Computed values

Calculations on AuNi2 (I4/mmm, No. 139) with DFT (PBEsol) yield a D_calc of 13.75 g cm⁻³, a mean NN distance of 2.484 angstrom, a cell length a of 2.724 angstrom, a lattice constant c of 10.23 angstrom and an average distance from the Ni site to its 12 nearest neighbors of 2.595 angstrom.